[r2SCAN, of the electrons alone, at long wavelengths] RbLiBe2F6 (P1): birefringence Δn = 0.010, index of refraction (n) = 1.377
[r2SCAN, of the electrons alone] Cs₂KBiCl₆ (R3̄): birefringence Δn = 0.001, index of refraction (n) = 1.673
[r2SCAN, of the electrons alone, at long wavelengths] NaAu₂P (I4₁/amd): birefringence Δn = 0.096, index of refraction (n) = 3.124
[r2SCAN, of the electrons alone, at long wavelengths] Te₂O₃F₂ (Pmn2₁): birefringence Δn = 0.032, index of refraction (n) = 1.795
[r2SCAN, of the electrons alone, at long wavelengths] Ba₂CdAs₂ (Cmc2₁): birefringence Δn = 0.058, index of refraction (n) = 3.070
[r2SCAN, of the electrons alone, at long wavelengths] Na₂Be₃Al₂F₁₄ (P2₁): birefringence Δn = 0.011, index of refraction (n) = 1.310
[r2SCAN, of the electrons alone] NbS₂ICl (P1̄): birefringence Δn = 0.477, index of refraction (n) = 2.392
[r2SCAN, of the electrons alone, at long wavelengths] Li₂AlTeI₃ (Cm): birefringence Δn = 0.104, index of refraction (n) = 1.985
[r2SCAN, of the electrons alone] CsSrBr₃ (Pnma): birefringence Δn = 0.008, index of refraction (n) = 1.659
[r2SCAN, of the electrons alone, at long wavelengths] ZnC2N3 (C2/m): birefringence Δn = 0.538, index of refraction (n) = 1.769
[r2SCAN, of the electrons alone, at long wavelengths] NaAuTe (Pmma): birefringence Δn = 1.160
[r2SCAN, of the electrons alone, at long wavelengths] PtP₂I₂ (P2₁/c): birefringence Δn = 0.225, index of refraction (n) = 2.758
[r2SCAN, of the electrons alone, at long wavelengths] LiSrSb (P63/mmc): birefringence Δn = 0.219, index of refraction (n) = 2.903
[r2SCAN, of the electrons alone, at long wavelengths] Nb2B2O7(C2O4) (Cm): birefringence Δn = 0.236, index of refraction (n) = 1.641
[HSE06, of the electrons alone, at long wavelengths] rhombohedral BiAlO₃: birefringence Δn = 0.050, index of refraction (n) = 2.260
[HSE06, of the electrons alone, at long wavelengths] Cs₂KCa₂F₇ (I4/mmm): birefringence Δn = 0.001, index of refraction (n) = 1.438
[r2SCAN, of the electrons alone, at long wavelengths] Zr₂O₃(C₄O₄) (Cmmm): birefringence Δn = 0.238, index of refraction (n) = 1.841
[r2SCAN, of the electrons alone, at long wavelengths] Zr₂O₃(CNO)₂ (P1̄): birefringence Δn = 0.305, index of refraction (n) = 1.855
[r2SCAN, of the electrons alone] PbI₂ (Pnma): birefringence Δn = 0.237, index of refraction (n) = 2.618; vs experimental value: PbI2 (P-3m1): refractive index 2.7
[r2SCAN, of the electrons alone, at long wavelengths] Na₄Si₅O₁₂ (Ima2): birefringence Δn = 0.009, index of refraction (n) = 1.509
[HSE06, of the electrons alone, at long wavelengths] BaHgO₂ (P6₃/mmc): birefringence Δn = 0.289, index of refraction (n) = 1.809
[HSE06, of the electrons alone, at long wavelengths] NaBi(CO₃)₂ (Pmc2₁): birefringence Δn = 0.175, index of refraction (n) = 1.791
[r2SCAN, of the electrons alone, at long wavelengths] SnIBr (P2₁/c): birefringence Δn = 0.180, index of refraction (n) = 2.414
[HSE06, of the electrons alone, at long wavelengths] Dion–Jacobson CsBiNb₂O₇: birefringence Δn = 0.145, index of refraction (n) = 2.042